{"formula": "delafossite PdCoO2", "sg": "R-3m", "xc": "DFT (r2SCAN)", "DOS within ~0.4 eV of E_F [states/eV per atom]": 0.183}
{"formula": "scheelite zirconium orthogermanate", "xc": "DFT (r2SCAN)", "ΔH_f [eV per atom]": -2.8}
{"formula": "In2AsBr3", "sg": "P4/mmm", "xc": "MACE-MPA-0 (machine-learned potential)", "volume [Å³/atom]": 30}
{"formula": "GaAlP2", "sg": "P3m1", "case": "(11-20) surface, 11.5 Å film", "xc": "DFT (PBEsol)", "electron affinity (EA) [eV]": 4.1}
{"formula": "PtSTe", "sg": "P3m1", "case": "sheet, 1 layer", "xc": "DFT (PBE)", "theoretical smallest valence-to-conduction band gap at the same k-point [eV]": 1.325}
{"formula": "PdSSe (100) surface", "sg": "#29", "case": "8.5 Å slab", "xc": "DFT (PBEsol)", "electron affinity (EA) [eV]": 5.1}
{"formula": "HfO2 (hafnium(IV) oxide)", "sg": "#137", "case": "(100) slab, 8.8 Å slab", "xc": "DFT (PBE)", "electron affinity (EA) [eV]": 1.7, "lab value": "HfO2 (phase not stated): electron affinity 2.5 eV"}
{"formula": "AlC2CdTi4", "sg": "#187", "case": "Al_Cd (q = 0) center, supercell of 32 atoms", "xc": "DFT (PBEsol)", "DOS within ~0.4 eV of E_F [states/eV per atom]": 0.517}
{"formula": "Y2LuScO6", "sg": "R3", "xc": "DFT (PBE)", "density ρ [g/cm^3]": 6.008, "average nearest-neighbour interatomic distance [angstrom]": 2.155, "lattice constant a [angstrom]": 5.655, "mean interatomic distance between scandium and its 6 nearest neighbouring atoms [angstrom]": 2.160}
{"formula": "HfSe2Te2Zr", "sg": "#6", "case": "2D slab, number of layers: 3", "xc": "DFT (PBE)", "remark": "doubtful: the k-mesh, or the interpolation on it, may be too coarse", "DOS within ~0.2 eV of E_F [states/eV per atom]": 0.202}
{"formula": "GaAlN2", "sg": "R3m", "case": "(11-20) surface, 9.4 Å film", "xc": "WC", "ionization potential [eV]": 5.8}
{"formula": "CoAuSi2", "sg": "Pmc21", "case": "(010) surface, 6.0 Å film", "xc": "DFT (PBE)", "average nearest-neighbour interatomic distance [angstrom]": 2.330, "slab thickness between the outermost nuclei [angstrom]": 4.727, "shortest interatomic distance [angstrom]": 2.261}
{"formula": "Sn3Si5", "sg": "R3", "xc": "SevenNet-0 (machine-learned potential)", "Debye temperature from elastic constants [K]": 190.8}
{"formula": "HfMoN2", "sg": "P-6m2", "case": "(11-20) surface, 7.3 Å film", "xc": "DFT (r2SCAN)", "average nearest-neighbour interatomic distance [angstrom]": 2.114, "slab thickness between the outermost nuclei [angstrom]": 6.051, "shortest interatomic distance [angstrom]": 2.013}
{"formula": "orthorhombic lanthanum orthotantalate (010) surface", "case": "22.5 Å slab", "xc": "DFT (PBE)", "electron affinity (EA) [eV]": 2.8}
{"formula": "Cu3Sn (0001) surface", "sg": "#194", "case": "4.3 Å slab", "xc": "WC", "DOS within ~0.2 eV of E_F [states/eV per atom]": 0.519}
{"formula": "Li2Pt", "sg": "P6/mmm", "case": "(11-20) surface, 8.3 Å film", "xc": "DFT (PBE)", "remark": "doubtful: it includes the strain energy of another functional's geometry", "surface energy per unit area [J/m^2]": 0.9}
{"formula": "AuGaLi4Mg2 (11-20) surface", "sg": "#160", "case": "9.2 Å slab", "xc": "SevenNet-l3i5 (machine-learned potential)", "surface energy per unit area [J/m^2]": 0.5}
{"formula": "F4InTi", "sg": "#215", "xc": "DFT (PBEsol)", "largest on-site spin moment [Bohr magnetons]": 0.783}
{"formula": "HfSe8Sn3", "sg": "#10", "case": "S_Se center (site 3 of 4), sublattice concentration 1/16", "xc": "DFT (PBE)", "remark": "doubtful: it includes the strain energy of another functional's geometry", "substitutional energy [eV]": 0.0}
{"formula": "Mg3P2 (trimagnesium diphosphide)", "sg": "#224", "case": "(111) slab, 10.4 Å slab", "xc": "HSE06@PBE", "ionization potential [eV]": 4.6}
{"formula": "Hf2S6V", "sg": "#12", "xc": "PBE+D3(BJ)", "ΔH_f [eV per atom]": -1.4}
{"formula": "HfTi2Nb3N6", "sg": "Pmm2", "xc": "DFT (r2SCAN)", "DOS within ~0.4 eV of E_F [states/eV per atom]": 0.375}
{"formula": "Hg2Li3Mg3", "sg": "#187", "case": "Mg_Li (q = 0) center, 24-atom supercell, elemental reference states", "xc": "MACE-MPA-0 (machine-learned potential)", "formation energy E_f [eV]": 0.2}